First-principles data

When Ti₂As(001) surface (space group I4/mmm, tetragonal) (7.0 Å thick film) is calculated with LDA, the WF is 3.47 eV.
When a neutral Zn vacancy in ZnPtRhHf (space group I4̄m2, tetragonal) (32-atom supercell, referenced to the pure elements) is calculated with HSE06 (remark: doubtful: it includes the strain energy of another functional's geometry), the defect formation enthalpy ΔHf is 2.03 eV.